Crystal & Space group & System & Functional & E_vac − E_F [eV] \\
\hline
Zr6ON2(012) surface & Pnnm, no. 58 & - & DFT-r2SCAN & 3.13 \\
Mg5Pd6Si(010) surface & Cmmm, no. 65 & - & DFT-r2SCAN & 4.12 \\
TiNbO3(01-12) surface & R-3, no. 148 & - & DFT-r2SCAN & 3.15 \\
PdAl3 & Cmcm & (130) surface & DFT-PBEsol & 4.45 \\
antiperovskite La3InO(110) surface & - & - & DFT-r2SCAN & 2.70 \\
CaRhSi & P4/nmm & (001) surface & DFT-r2SCAN & 2.44 \\
LaTi3NbN5(103) surface & Pmmn, no. 59 & - & DFT-r2SCAN & 2.69 \\
CoBe12(110) surface & I4/mmm, no. 139 & spin-restricted & DFT-r2SCAN & 4.92 \\
NiAuGa(110) surface & P4mm, no. 99 & spin-restricted & r2SCAN+rVV10 & 4.89 \\
W2Pt2C(0001) surface & R-3m, no. 166 & - & DFT-r2SCAN & 4.94 \\
MoTeSe & P21/c & (001) surface & r2SCAN+rVV10 & 4.86 \\
Ti4Re3Pd(100) surface & P4/mmm, no. 123 & - & DFT-r2SCAN & 3.90 \\
PdPt3Bi4(11-21) surface & P-3m1, no. 164 & - & DFT-PBEsol & 4.30 \\
Nb3Ga & P4/mmm & (221) surface & DFT-r2SCAN & 4.48 \\
BaHfTe2(10-10) surface & P63/mmc, no. 194 & - & r2SCAN+rVV10 & 2.89 \\
YZrCN(110) surface & P4/mmm, no. 123 & - & DFT-r2SCAN & 3.14 \\
Ni2ZrSi & P63/mmc & (10-13) surface & DFT-r2SCAN & 4.03 \\
MoTe(12-30) surface & P63/m, no. 176 & - & DFT-r2SCAN & 5.10 \\
Nb8Sn3C6(0001) surface & P-6m2, no. 187 & - & r2SCAN+rVV10 & 5.17 \\
Fe2NiPt2Al(10-1) surface & P2/m, no. 10 & - & DFT-r2SCAN & 4.45 \\
Th4Ge3Bi & Pmmm & (010) surface & r2SCAN+rVV10 & 3.83 \\
MgZr2Cu2(310) surface & P4/mbm, no. 127 & - & DFT-r2SCAN & 4.02 \\
Y2Hf4Ga3N3 & Cmcm & (110) surface & DFT-r2SCAN & 3.21 \\
Ca3InO(210) surface & Pm-3m, no. 221 & - & DFT-r2SCAN & 2.78 \\